Cs2HgO2 (I4/mmm), (110) surface, ending in Cs2HgO2 over Cs2HgO2, from the bulk band edges / r2SCAN+rVV10 / IP: 3.93 eV